[r²SCAN+rVV10] 5-cation-layer free-standing (111) slab of cubic P-43m HfO2, with 4 H2O taken up on each face per 44 Å² cell (remark: not checked against measurements; the film left that phase as it relaxed, and what it became depends on the search): excess stress per surface in the direction of the 7.16 Å cell edge (positive values tensile) = -4.72 N/m, excess in-plane normal force per unit width per face perpendicular to the 7.16 Å cell edge (positive in tension) = 4.88 N/m, magnitude of the excess shear stress per face along the 7.16 Å cell edge = 3.62 N/m